Simulation summary

- cubic antiperovskite Sr3GeO (Pm-3m): DFT-HSE06 ΔH_f -1.5 eV/atom